Computed values

freestanding (-111)-oriented monoclinic HfO₂ (P21/c) thin film with a thickness of 6 cation layers, bare slab, 1 Be_Hf + 1 V_O per 44 Å² cell, Be in the 2nd cation layer
functional: PBEsol on r²SCAN+rVV10 geometries
remark: the same calculation in r2SCAN+rVV10 missed its lab check
segregation energy from the film's middle (negative if favorable): -0.361 eV per Be